{"formula": "WS2", "sg": "Pa-3, #205", "xc": "LDA (VWN)", "electronic density of states near the Fermi level (within about 0.4 eV) [states/eV per atom]": 1.009}
{"formula": "Ti3VS3Se5", "sg": "P3m1", "case": "+1.5% uniaxial strain along [1-100]", "xc": "rev-vdW-DF2", "electronic density of states near the Fermi level (within about 0.4 eV) [states/eV per atom]": 0.506, "spin polarisation in the vicinity of the Fermi level [%]": -9.82, "maximum atom-resolved spin moment [μ_B]": 0.716, "strain energy [meV atom⁻¹]": 1.607, "uniaxial stress (tension positive) [GPa]": 1.728}
{"formula": "NbW3Se7Te", "sg": "P3m1, #156", "xc": "SCAN", "electronic density of states near the Fermi level (within about 0.4 eV) [states/eV per atom]": 0.264}
{"formula": "ordered Ti5Ta0.5Nb0.5", "sg": "C2/m, #12", "xc": "DFT-PBEsol", "electronic density of states near the Fermi level (within about 0.4 eV) [states/eV per atom]": 1.543}
{"formula": "NbMn8Ru3", "sg": "P3m1, #156", "xc": "DFT (LDA)", "electronic density of states near the Fermi level (within about 0.4 eV) [states/eV per atom]": 1.161}
{"formula": "V6AlSn", "sg": "P3, #143", "xc": "DFT-PBEsol", "electronic density of states near the Fermi level (within about 0.4 eV) [states/eV per atom]": 1.298, "highest zone-center phonon frequency of the computed cell [cm-1]": 378.7, "energy difference ΔE with respect to the Pm-3 ordered configuration [meV atom⁻¹]": -16.96}
{"formula": "Cu4Ru2NiAl9", "sg": "P4mm, #99", "xc": "DFT-PBEsol", "electronic density of states near the Fermi level (within about 0.4 eV) [states/eV per atom]": 0.287}
{"formula": "Zr3Co3Zn2Hg", "sg": "Amm2", "case": "-4.5% biaxial strain in the (001) plane", "xc": "DFT-r2SCAN", "electronic density of states near the Fermi level (within about 0.4 eV) [states/eV per atom]": 0.651, "spin polarisation in the vicinity of the Fermi level [%]": -10.96, "maximum atom-resolved spin moment [μ_B]": 1.529}
{"formula": "TaMo3Se7Te", "sg": "P3m1, #156", "xc": "SG4", "electronic density of states near the Fermi level (within about 0.4 eV) [states/eV per atom]": 0.241}
{"formula": "PdFe8Pt3", "sg": "P2/m", "xc": "DFT-HSE06", "electronic density of states near the Fermi level (within about 0.4 eV) [states/eV per atom]": 0.253, "spin polarisation in the vicinity of the Fermi level [%]": -31.63, "maximum atom-resolved spin moment [μ_B]": 3.483}
{"formula": "WTiSn2Se8", "sg": "C2/m, #12", "case": "under biaxial strain of +1% in the (001) plane", "xc": "vdW-DF-C09", "remark": "doubtful: the average over energy may be far from the value at the Fermi level itself, and can even change the other way", "electronic density of states near the Fermi level (within about 0.4 eV) [states/eV per atom]": 0.510}
{"formula": "ordered Ti0.75Zr0.25S0.75Se1.25", "sg": "Cm, #8", "xc": "OFR2", "remark": "doubtful: the average over energy may be far from the value at the Fermi level itself, and can even change the other way", "electronic density of states near the Fermi level (within about 0.4 eV) [states/eV per atom]": 0.275}
{"formula": "FeAu2In", "sg": "Pmmm, #47", "case": "+3% strain along the [100] axis, no transverse cell relaxation", "xc": "BEEF-vdW", "electronic density of states near the Fermi level (within about 0.4 eV) [states/eV per atom]": 0.630, "maximum atom-resolved spin moment [μ_B]": 2.647}
{"formula": "Hf4Mn2Fe3Co3", "sg": "C2/m, #12", "xc": "DFT-PBEsol", "electronic density of states near the Fermi level (within about 0.4 eV) [states/eV per atom]": 1.192, "spin polarisation in the vicinity of the Fermi level [%]": -4.85, "Hill-averaged shear modulus GH [GPa]": 77.43, "Hill-averaged Young's modulus [GPa]": 201.7, "maximum atom-resolved spin moment [μ_B]": 1.658, "energy difference ΔE with respect to the P-1 ordered configuration [meV atom⁻¹]": -0.517}
{"formula": "C4N5Se3", "sg": "P-1, #2", "case": "using the C4N5S3 cell parameters", "xc": "r2SCAN+D3(BJ)", "electronic density of states near the Fermi level (within about 0.4 eV) [states/eV per atom]": 0.172}
{"formula": "Ca3NbFe2S9", "sg": "P-3m1", "case": "on the lattice of Sr3NbFe2S9", "xc": "mBEEF", "electronic density of states near the Fermi level (within about 0.4 eV) [states/eV per atom]": 0.385, "spin polarisation in the vicinity of the Fermi level [%]": -29.86, "maximum atom-resolved spin moment [μ_B]": 3.294}
{"formula": "YRu4Si6", "sg": "I-42m, #121", "xc": "DFT-HSE06", "electronic density of states near the Fermi level (within about 0.4 eV) [states/eV per atom]": 0.301}
{"formula": "FeCo9Zn2", "sg": "P4/mmm, #123", "xc": "DFT-r2SCAN", "electronic density of states near the Fermi level (within about 0.4 eV) [states/eV per atom]": 0.780, "spin polarisation in the vicinity of the Fermi level [%]": -71.37, "maximum atom-resolved spin moment [μ_B]": 2.810}
{"formula": "CoIrSb2O8", "sg": "P-1, #2", "case": "(010)-plane biaxial strain: +1.5%, cell clamped out of plane", "xc": "DFT-r2SCAN", "electronic density of states near the Fermi level (within about 0.4 eV) [states/eV per atom]": 0.463, "strain energy [meV atom⁻¹]": 2.959, "half-trace of the in-plane stress tensor (compression negative) [GPa]": 3.003}
{"formula": "W4ReMo3Sn4", "sg": "Amm2, #38", "xc": "DFT-r2SCAN", "electronic density of states near the Fermi level (within about 0.4 eV) [states/eV per atom]": 0.398}
{"formula": "InGaAl4P2As4", "sg": "C2/m, #12", "xc": "mBEEF", "electronic density of states near the Fermi level (within about 0.4 eV) [states/eV per atom]": 0.359}
{"formula": "Rh6PdCu", "sg": "C2/m, #12", "case": "under biaxial strain of -0.75% in the (001) plane", "xc": "HISS", "electronic density of states near the Fermi level (within about 0.4 eV) [states/eV per atom]": 0.773}
{"formula": "TiW2Mo4Al", "sg": "R3m, #160", "case": "R3m ordering, 50% unlike pairs", "xc": "DFT-r2SCAN", "electronic density of states near the Fermi level (within about 0.4 eV) [states/eV per atom]": 0.837, "energy per atom referenced to the R-3m-ordered phase with 100% unlike pairs [meV atom⁻¹]": 15.34}
{"formula": "Ti3MoAl2", "sg": "Cmmm, #65", "case": "(100)-plane biaxial strain: +3%, cell clamped out of plane", "xc": "DFT-PBEsol", "electronic density of states near the Fermi level (within about 0.4 eV) [states/eV per atom]": 0.666, "strain energy [meV atom⁻¹]": 26.11, "half-trace of the in-plane stress tensor (compression negative) [GPa]": 8.711}
{"formula": "AgGaSe2", "sg": "Pmn21, #31", "xc": "DFT-HSE06", "electronic density of states near the Fermi level (within about 0.4 eV) [states/eV per atom]": 0.031}
{"formula": "ordered Ba0.5Ca1.5Rh3Cu", "sg": "R3m, #160", "case": "[0001] axis strained uniaxially by -2.4%", "xc": "HSE12s", "electronic density of states near the Fermi level (within about 0.4 eV) [states/eV per atom]": 0.565, "strain energy [meV atom⁻¹]": 4.233, "uniaxial stress (tension positive) [GPa]": -3.150}
{"formula": "Sc3As2Se", "sg": "C2/m", "case": "C2/m order", "xc": "DFT (LDA)", "electronic density of states near the Fermi level (within about 0.4 eV) [states/eV per atom]": 0.359}
{"formula": "Ru6Ag6CuNi3", "sg": "Fmm2", "case": "+2.25% shear strain between [001] and [100]", "xc": "DFT-PBEsol", "electronic density of states near the Fermi level (within about 0.4 eV) [states/eV per atom]": 1.040, "strain energy [meV atom⁻¹]": 1.242, "shear stress [GPa]": 1.260}
{"formula": "MgLaZn2In", "sg": "C2, #5", "xc": "DFT-PBEsol", "electronic density of states near the Fermi level (within about 0.4 eV) [states/eV per atom]": 0.569, "energy difference ΔE with respect to the I-4m2 ordered configuration [meV atom⁻¹]": 21.04}
{"formula": "CrAsSiO", "sg": "Pmmn, #59", "case": "parallel (FM) spin order", "xc": "DFT-PBEsol", "remark": "doubtful", "electronic density of states near the Fermi level (within about 0.4 eV) [states/eV per atom]": 0.352}
{"formula": "Ba2MnZn2As2O2", "sg": "I4/mmm, #139", "case": "ferromagnetic", "xc": "DFT-PBEsol", "electronic density of states near the Fermi level (within about 0.4 eV) [states/eV per atom]": 0.289, "spin polarisation in the vicinity of the Fermi level [%]": -67.41, "maximum atom-resolved spin moment [μ_B]": 4.108}
{"formula": "HfTiVTa2C5", "sg": "Pm, #6", "case": "under biaxial strain of +0.8% in the (001) plane", "xc": "TM", "electronic density of states near the Fermi level (within about 0.4 eV) [states/eV per atom]": 0.326}